r2SCAN gives an O atom (bonded to 1 In, 2 Ga and 1 Zn; 2.59 Å from the defect) at interstitial H (charge -1; as a hydroxyl; nearest metals Ga at 2.4 Å, Ga at 2.5 Å, Ga at 2.7 Å, In at 2.8 Å and Ga at 2.9 Å) in amorphous InGaZnO4 (remark: not checked against measurements; a learned potential made the glass; it may ionize in a larger cell; metals trap two of the electrons, and in HSE06 such forms are almost never as stable as charge +1; without the cell's charged background, about 0.2 eV higher per unit of positive charge; with the core hole its sign may differ) an initial-state oxygen 1s core-electron binding energy minus its mean value in the film without defects of -0.12 eV and a defect-induced initial-state shift in the O 1s binding energy of the same atom of -0.02 eV.
r2SCAN predicts that an O atom (of a hydroxyl; neighbours In at 2.14 Å (which has 5 O), In at 2.22 Å (6 O); H at 0.974 Å; 0.97 Å from the defect) at interstitial H (charge -1; as a hydroxyl; nearest metals In at 2.6 Å, In at 2.7 Å, In at 3.0 Å, Zn at 3.0 Å and In at 3.2 Å) in amorphous 4:2:3 indium-gallium-zinc oxide (remark: not checked against measurements; a learned potential made the glass; metals trap two of the electrons, and in HSE06 such forms are almost never as stable as charge +1; without the cell's charged background, about 0.2 eV higher per unit of positive charge; with the core hole its sign may differ) has an initial-state oxygen 1s core-electron binding energy minus its mean value in the film without defects of 0.50 eV and a defect-induced initial-state shift in the O 1s binding energy of the same atom of 1.10 eV.
r2SCAN gives an O atom (bonded to 3 In and 1 Ga; 3.89 Å from the defect) at interstitial H (charge -1; as a hydroxyl; nearest metals Ga at 2.7 Å, In at 2.7 Å, In at 2.8 Å, In at 2.9 Å and In at 3.1 Å) in amorphous 2:2:1 indium-gallium-zinc oxide (remark: not checked against measurements; a learned potential made the glass; metals trap two of the electrons, and in HSE06 such forms are almost never as stable as charge +1; without the cell's charged background, about 0.2 eV higher per unit of positive charge; with the core hole its sign may differ) an initial-state oxygen 1s core-electron binding energy minus its mean value in the film without defects of 0.49 eV and a defect-induced initial-state shift in the O 1s binding energy of the same atom of -0.03 eV.
r2SCAN gives an O atom (bonded to 1 In and 3 Zn; 2.88 Å from the defect) at an O vacancy holding two H (charge 0; as two H on metals; the missing O was bonded to 1 In and 3 Zn; nearest metals Zn at 2.0 Å, Zn at 2.1 Å, In at 2.4 Å, Zn at 2.6 Å and Zn at 2.6 Å) in a-InZnO (In:Zn = 1:5) (remark: not checked against measurements; a learned potential made the glass; with the core hole its sign may differ) an initial-state oxygen 1s core-electron binding energy minus its mean value in the film without defects of 0.41 eV and a defect-induced initial-state shift in the O 1s binding energy of the same atom of -0.09 eV.